First-principles data

We ran r2SCAN+rVV10 on LiSmTe₂ [R3̄m, rhombohedral] and found that its D_calc is 5.83 g/cm³ and its formation energy ΔEcp relative to the most competing phases is -15 meV atom⁻¹.

We ran r2SCAN+rVV10 on AgZnInTe3 [Cm] and found that its D_calc is 5.88 g/cm³, its formation energy ΔEcp relative to the most competing phases is 14 meV atom⁻¹ and its cohesive energy per atom is 2.88 eV atom⁻¹.

When wurtzite CdTe is calculated with r2SCAN+rVV10, the D_calc is 5.75 g/cm³, the formation energy ΔEcp relative to the most competing phases is -285 meV atom⁻¹ and the cohesive energy per atom is 2.43 eV atom⁻¹. Measurements on it find a density of 5.9 g/cm³ (wurtzite, 300 K). Measurements on CdTe (β, F-43m) find a cohesive energy of 2.08 eV per atom (298 K).

We ran r²SCAN on BeHgGe₂As₄ [I4̄, tetragonal] and found that its D_calc is 6.05 g/cm³, its formation energy ΔEcp relative to the most competing phases is 59 meV atom⁻¹ and its cohesive energy per atom is 3.02 eV atom⁻¹.

When Sc₄NiPt₂ [I4/mmm, tetragonal] is calculated with GGA-PBEsol, the D_calc is 8.44 g/cm³, the formation energy ΔEcp relative to the most competing phases is 92 meV atom⁻¹ and the density of states at the Fermi level is 0.67 per eV per atom.

When LaSbO₄ [P2₁/c, monoclinic] (NSP calculation) is calculated with r²SCAN, the D_calc is 5.85 g/cm³ and the cohesive energy per atom is 5.38 eV atom⁻¹.

When Ba₂AsBr [R3̄m, rhombohedral] is calculated with r²SCAN, the D_calc is 4.57 g/cm³, the formation energy ΔEcp relative to the most competing phases is -59 meV atom⁻¹ and the cohesive energy per atom is 3.96 eV atom⁻¹.

When NbV₂C [C2/m, monoclinic] is calculated with r²SCAN, the D_calc is 6.74 g/cm³, the formation energy ΔEcp relative to the most competing phases is 56 meV atom⁻¹, the cohesive energy per atom is 6.24 eV atom⁻¹ and the density of states at the Fermi level is 0.62 per eV per atom.

We ran r²SCAN on LaMnSi2 [Cmcm] and found that its D_calc is 5.29 g/cm³, its formation energy ΔEcp relative to the most competing phases is -2 meV atom⁻¹, its cohesive energy per atom is 4.78 eV atom⁻¹ and its density of states at the Fermi level is 0.38 per eV per atom.

We ran r2SCAN+rVV10 on CsZnI₃ [Cmc2₁, orthorhombic] and found that its D_calc is 4.58 g/cm³, its formation energy ΔEcp relative to the most competing phases is -1 meV atom⁻¹ and its cohesive energy per atom is 2.50 eV atom⁻¹.

When Bi3Se2S [P-3m1] is calculated with r2SCAN+rVV10, the D_calc is 7.73 g/cm³, the formation energy ΔEcp relative to the most competing phases is 28 meV atom⁻¹, the cohesive energy per atom is 3.03 eV atom⁻¹ and the density of states at the Fermi level is 0.06 per eV per atom.

When Fe₈O₉ [P1̄, triclinic] is calculated with r2SCAN+U, the D_calc is 5.47 g/cm³ and the formation energy ΔEcp relative to the most competing phases is 46 meV atom⁻¹.